Crystal & Case & Functional & Remark & Result \\
\hline
a-HfO2 (6.7 OH/nm²) & reaction [C4H9S]* + Hf(NMe2)4 → NMe2* + [C4H9S]Hf(NMe2)3 (Hf(NMe2)4 = tetrakis(dimethylamido)hafnium) at a full inhibitor layer of butanethiol (bound by BuSH + OH* → C4H9S* + H2O; 3.3 per nm²), in-plane cell area 1.19 nm², pressure of the gas 10 Pa & transition-state theory on HSE06-D3(BJ)//r2SCAN+rVV10 & not checked against measurements; from a constrained structure, not a true saddle; one patch of a glass that a learned potential made; with estimated vibrations & log10[k(250 °C)/s⁻¹] for the adsorbed precursor state reacting -3.3 \\
bare tungsten(110) & reaction MoOF4 → MoF4* + O* at a full inhibitor layer of acetylacetone (enol) (bound by Hacac → C5H7O2* + ½ H2; 2.7 per nm²), in-plane cell area 1.48 nm², pressure of the gas 10 Pa & transition-state theory on optB88-vdW//r2SCAN+rVV10 & not checked against measurements; from a constrained structure, not a true saddle; the adsorbed precursor is ionized, so this holds only at about one per cell; with estimated vibrations & log10[k(400 °C)/s⁻¹] for the adsorbed precursor state reacting -2.4 \\
bare Mo(110) & reaction [O]* + Ru(tmm)(CO)3 → [O]Ru(tmm)(CO)2* + CO (Ru(tmm)(CO)3 = tricarbonyl(trimethylenemethane)ruthenium) at a full inhibitor layer of acetic acid (bound by AcOH → C2H3O* + O* + ½ H2; 3.9 per nm²), 1.54 nm² cell, gas at 10 Pa & transition-state theory on optB88-vdW//r2SCAN+rVV10 & not checked against measurements; from a constrained structure, not a true saddle; the top may be a constrained point on the way into the layer; with estimated vibrations & log10[k(250 °C)/s⁻¹] for the adsorbed precursor state reacting -2.1 \\
methylated amorphous SiO2 with 2.8 Si-CH3/nm² and 1.4 OH/nm² (model of SiOCH) & reaction O-[C3H9Si]* + Hf(NMe2)4 → O-Hf(NMe2)3* + [C3H9Si]NMe2 (Hf(NMe2)4 = tetrakis(dimethylamido)hafnium) at a full inhibitor layer of (dimethylamino)trimethylsilane (bound by SiMe3(NMe2) + H* → SiC3H9* + C2H7N; 0.7 per nm²), in-plane cell area 1.45 nm², pressure of the gas 10 Pa & transition-state theory on rev-vdW-DF2//r2SCAN+rVV10 & not checked against measurements; an unconfirmed saddle; one patch of a glass that a learned potential made; the slab may have a lower form; with estimated vibrations & log10[k(250 °C)/s⁻¹] for the adsorbed precursor state reacting -5.2 \\
clean TiN(100) & reaction InCp → C5H4In* + H* (by C-H scission, with the H going to the surface's N; InCp = (cyclopentadienyl)indium), in-plane cell area 1.16 nm², pressure of the gas 10 Pa & transition-state theory on optB88-vdW//r2SCAN+rVV10 & r2SCAN+rVV10 missed its lab check on sticking probabilities; its electronic state is in doubt; with estimated vibrations & log10[k(250 °C)/s⁻¹] for the adsorbed precursor state reacting 0.8 \\
Si(100)-(2×1), with one Cl on each dimer atom & reaction Cl* + MoO2Cl2 → MoO2Cl3* (bound by one of its O in the place of that Cl), 1.18 nm² cell, gas at 10 Pa & transition-state theory on optB88-vdW//r2SCAN+rVV10 & r2SCAN+rVV10 missed its lab check on sticking probabilities; with estimated vibrations & log10[k(250 °C)/s⁻¹] for the adsorbed precursor state reacting 6.3 \\
bare copper(111) & reaction Hf(NEtMe)4 → Hf(NEtMe)3* + NEtMe* (Hf(NEtMe)4 = tetrakis(ethylmethylamido)hafnium) at a full inhibitor layer of acetic acid (bound by AcOH → C2H3O2* + ½ H2; 6.7 per nm²), less one molecule per cell,, in-plane cell area 1.48 nm², pressure of the gas 10 Pa & transition-state theory on optB88-vdW//r2SCAN+rVV10 & not checked against measurements; the inhibitors move aside, over an unknown barrier; with estimated vibrations & log10[k(250 °C)/s⁻¹] for the adsorbed precursor state reacting -1.5 \\
a-Al2O3 (7.2 OH/nm²) & reaction MoCl5 → MoCl4* + Cl* at a full inhibitor layer of methanethiol (bound by MeSH + OH* → CH3S* + H2O; 4.5 per nm²), in-plane cell area 1.11 nm², pressure of the gas 10 Pa & transition-state theory on rev-vdW-DF2//r2SCAN+rVV10 & not checked against measurements; from a constrained structure, not a true saddle; one patch of a glass that a learned potential made; the slab has a lower form; with estimated vibrations & log10[k(400 °C)/s⁻¹] for the adsorbed precursor state reacting -2.9 \\
NH2/NH-terminated amorphous Si3N4 (4.3 NH2/nm², 4.3 NH/nm²) & reaction [C2H3O2]* + Ru(dmpd)2 → dmpd* + [C2H3O2]Ru(dmpd) (Ru(dmpd)2 = bis(2,4-dimethylpentadienyl)ruthenium) at a full inhibitor layer of acetic acid (bound by AcOH + NH2* → C2H3O2* + NH3; 4.3 per nm²), in-plane cell area 1.16 nm², pressure of the gas 10 Pa & transition-state theory on ωB97M-V//r2SCAN+rVV10 & not checked against measurements; from a constrained structure, not a true saddle; its edge-sharing tetrahedra may be unusually reactive; one patch of a glass that a learned potential made; the slab has a lower form; with estimated vibrations & log10[k(250 °C)/s⁻¹] for the adsorbed precursor state reacting -40.7 \\
a-Ta2O5 (4.7 OH/nm²) & reaction [C2H3O2]* + HfCl4 → Cl* + [C2H3O2]HfCl3* at a full inhibitor layer of acetic acid (bound by AcOH + OH* → C2H3O2* + H2O; 3.9 per nm²), less one molecule per cell,, in-plane cell area 1.27 nm², pressure of the gas 10 Pa & transition-state theory on optB88-vdW//r2SCAN+rVV10 & not checked against measurements; from a constrained structure, not a true saddle; one patch of a glass that a learned potential made; the slab has a lower form; with estimated vibrations & log10[k(250 °C)/s⁻¹] for the adsorbed precursor state reacting 10.6 \\
AlN(0001) with 3/4 ML NH2 and 1/4 ML NH3 on the top-layer Al atoms & reaction NH2* + BuPO3H2 → O2P(OH)Bu* + NH3 (BuPO3H2 = butylphosphonic acid), in-plane cell area 1.00 nm², pressure of the gas 10 Pa & transition-state theory on rev-vdW-DF2//r2SCAN+rVV10 & this method missed its lab check on sticking probabilities; a higher saddle may lie on the way; the polar slab has an unscreened field; with estimated vibrations & log10[k(250 °C)/s⁻¹] for the adsorbed precursor state reacting -16.8 \\
a-InGaZnO4 (6.9 OH/nm²) & reaction O-H* + MoO2Cl2 → O-MoOCl2(OH)*, in-plane cell area 1.16 nm², pressure of the gas 10 Pa & transition-state theory on rev-vdW-DF2//r2SCAN+rVV10 & this method missed its lab check on sticking probabilities; a lower path may exist; one patch of a glass that a learned potential made; the adsorbed molecule has a nearly broken bond; the slab has a lower form; with estimated vibrations & log10[k(250 °C)/s⁻¹] for the adsorbed precursor state reacting 6.9 \\
hydroxylated (-111) surface of monoclinic ZrO2, with 4.5 bridging OH groups per nm² & reaction O-H* + Hf(MeCp)2Me2 → O-Hf(MeCp)Me2* + MeCpH (Hf(MeCp)2Me2 = dimethylbis(methylcyclopentadienyl)hafnium), in-plane cell area 1.33 nm², pressure of the gas 10 Pa & transition-state theory on rev-vdW-DF2//r2SCAN+rVV10 & this method missed its lab check on sticking probabilities; a lower path may exist; with estimated vibrations & log10[k(250 °C)/s⁻¹] for the adsorbed precursor state reacting 0.8 \\
a-MoO3 surface (4.1 OH nm⁻²) representing the native oxide of molybdenum & reaction OH* + BuSH → SBu* + H2O (BuSH = butanethiol), in-plane cell area 1.46 nm², pressure of the gas 10 Pa & transition-state theory on rev-vdW-DF2//r2SCAN+rVV10 & this method missed its lab check on sticking probabilities; one patch of a glass that a learned potential made; with estimated vibrations & log10[k(250 °C)/s⁻¹] for the adsorbed precursor state reacting 5.0 \\
(2×1)-reconstructed Si0.5Ge0.5(100) with each dimer atom capped by one Cl & reaction SiH4 → SiH3* + H* (opening one of the surface's Si-Ge bonds), in-plane cell area 1.22 nm², pressure of the gas 10 Pa & transition-state theory on rev-vdW-DF2//r2SCAN+rVV10 & this method missed its lab check on sticking probabilities; one random arrangement of the alloy; with estimated vibrations & log10[k(250 °C)/s⁻¹] for the adsorbed precursor state reacting -7.0 \\
bare ruthenium(0001) & reaction Hf(NMe2)4 → Hf(NMe2)3* + NMe2* (Hf(NMe2)4 = tetrakis(dimethylamido)hafnium) at a full inhibitor layer of butylphosphonic acid (bound by BuPO3H2 → PC4H10O3* + ½ H2; 5.7 per nm²), less one molecule per cell,, in-plane cell area 1.57 nm², pressure of the gas 10 Pa & transition-state theory on rev-vdW-DF2//r2SCAN+rVV10 & not checked against measurements; a surface atom is drawn up, over an unknown barrier; from a constrained structure, not a true saddle; the reference layer relaxed to a lower form; with estimated vibrations & log10[k(250 °C)/s⁻¹] for the adsorbed precursor state reacting -55.8 \\
amorphous WO3 with 4.1 OH per nm² (a model of tungsten's native oxide) & reaction O-H* + Ru(EtCp)(NC4H4) → O-Ru(NC4H4)* + EtCpH (Ru(EtCp)(NC4H4) = (ethylcyclopentadienyl)(pyrrolyl)ruthenium), 1.46 nm² cell, gas at 10 Pa & transition-state theory on HSE06-D3(BJ)//r2SCAN+rVV10 & r2SCAN+rVV10 missed its lab check on sticking probabilities; a lower path may exist; one patch of a glass that a learned potential made; with estimated vibrations & log10[k(250 °C)/s⁻¹] for the adsorbed precursor state reacting -2.6 \\